Compound; Case; Method; Remark; Reaction energy of the ligand's uptake [eV]
HfF4(100) facet; reaction Hf(C2H5)* + F* + C2H6(g) → Hf(C2H5)2* + HF(g) at a top Hf atom (originally bonded to 6 F), 1.52 nm² cell; HSE06-D3(BJ)//r²SCAN+rVV10; not checked against measurements; 2.72
amorphous AlOF; reaction Al* + CO(g) → Al(CO)* at a top Al atom (originally bonded to 4 F and 2 O), in a rebuilt form of the surface, 1.39 nm² cell; ωB97M-V//r²SCAN+rVV10; "not checked against measurements; a state may be metastable; one site of one small amorphous model"; 0.03
LiF(100) facet; reaction Li* + F* + Ga(NMe2)3(g) → Li(NMe2)* + GaF(NMe2)2(g) at a top Li atom (originally bonded to 5 F), 1.18 nm² cell; RPBE//r²SCAN+rVV10; not checked against measurements; 2.25
fluorinated ZnO(10-10) in the wurtzite structure, 11.9×10¹⁴ F/cm²; reaction Zn* + F* + iPrOH(g) → Zn(OiPr)* + HF(g) at a top Zn atom (originally bonded to 4 F and 1 O), 1.34 nm² cell; HSE06-D3(BJ)//r²SCAN+rVV10; "not checked against measurements; the surface is metastable, as it has a lower form"; -0.29
β-ZrF4(-111); reaction Zr(acac)* + F* + Hacac(g) → Zr(acac)2* + HF(g) at a top Zr atom (originally bonded to 6 F), 1.80 nm² cell; rev-vdW-DF2//r²SCAN+rVV10; not checked against measurements; 0.01
ZnF2(110) facet; reaction Zn(OCH3)* + F* + CH3OH(g) → Zn(OCH3)2* + HF(g) at a top Zn atom (originally bonded to 5 F), 1.65 nm² cell; ωB97M-V//r²SCAN+rVV10; not checked against measurements; 0.13
LaCl3(10-10) facet; reaction La(acac)2* + Cl* + Hacac(g) → La(acac)3* + HCl(g) at a top La atom (originally bonded to 8 Cl), 1.96 nm² cell; rev-vdW-DF2//r²SCAN+rVV10; not checked against measurements; 0.26
MnCl2(10-14) facet; reaction Mn* + Cl* + CH4(g) → Mn(CH3)* + HCl(g) at a top Mn atom (originally bonded to 5 Cl), 1.58 nm² cell; ωB97M-V//r²SCAN+rVV10; not checked against measurements; 2.66
amorphous Al2O3 with 7.2 F per nm²; reaction Al(NMe2)2* + F* + HNMe2(g) → Al(NMe2)3* + HF(g) at a top Al atom (originally bonded to 2 O and 2 F), 1.11 nm² cell; r²SCAN+rVV10; "not checked against measurements; a state may be metastable; one patch of a glass that a learned potential made; the surface is metastable, as it has a lower form"; 1.10
fluorinated β-Ga2O3(010), with 11.6 F per nm²; reaction Ga(hfac)* + F* + Hhfac(g) → Ga(hfac)2* + HF(g) at a top Ga atom (originally bonded to 3 F and 2 O), 1.37 nm² cell; r²SCAN+rVV10; "not checked against measurements; a state may be metastable; the surface is metastable, as it has a lower form"; 0.28
F-covered monoclinic HfO2(-111), 18.3 F atoms/nm²; reaction HfBr3* + F* + SiBr4(g) → HfBr4* + SiFBr3(g) at a top Hf atom (originally bonded to already come out onto the surface, 6.3 Å from its site, and has 6 F), in a rebuilt form of the surface, 1.31 nm² cell; HSE06-D3(BJ)//r²SCAN+rVV10; "not checked against measurements; a state may be metastable; the surface has many rebuilt forms, and lower ones may exist; the surface is metastable, as it has a lower form"; -0.07
GaF3(01-12) at its sixfold site; reaction GaCl2* + F* + HCl(g) → GaCl3* + HF(g) at a top Ga atom (originally bonded to 6 F), 2.01 nm² cell; rev-vdW-DF2//r²SCAN+rVV10; "not checked against measurements; a state may be metastable"; 0.50
amorphous HfO2 with 6.7×10¹⁴ F atoms/cm²; reaction Hf(NMe2)* + F* + Ga(NMe2)3(g) → Hf(NMe2)2* + GaF(NMe2)2(g) at a top Hf atom (originally bonded to 5 F and 1 O), 1.19 nm² cell; rev-vdW-DF2//r²SCAN+rVV10; "not checked against measurements; one patch of a glass that a learned potential made; the surface is metastable, as it has a lower form"; 0.04
amorphous HfF4; reaction Hf(py)* + pyridine(g) → Hf(py)2* (py = pyridine) at a top Hf atom (originally bonded to 6 F), 1.39 nm² cell; ωB97M-V//r²SCAN+rVV10; "not checked against measurements; a state may be metastable; one site of one small amorphous model"; -1.05
α-AlF3(01-12) at its fivefold-coordinated site; reaction AlCl* + F* + HCl(g) → AlCl2* + HF(g) at a top Al atom (originally bonded to 5 F), 1.92 nm² cell; HSE06-D3(BJ)//r²SCAN+rVV10; "not checked against measurements; a state may be metastable"; 0.44
MgCl2(10-14) facet; reaction Mg(PEt3)* + PEt3(g) → Mg(PEt3)2* at a top Mg atom (originally bonded to 5 Cl), 1.56 nm² cell; HSE06-D3(BJ)//r²SCAN+rVV10; "not checked against measurements; a state may be metastable"; -0.17